Formula & Case & Functional & Remark & d(O–O) [angstrom] & Adsorbate–surface O–Si bond length [angstrom] & Height relative to the topmost heavy atom of the surface before adsorption [angstrom] \\
\hline
OSiMe3- and OH-terminated amorphous SiO$_2$ (2.1 and 2.1 per nm², respectively) & O atom (in O2; bonded to O, and to Si of the surface) of reacted O2 (turned into CH3O2 (with CH3 from the slab, on Si)), surface concentration Γ = 0.69 nm⁻² & r²SCAN+rVV10 & one small patch, and a learned potential made the glass; the surface is metastable, as it has a lower form; other products may be lower & 1.48 & 1.68 & -0.6 \\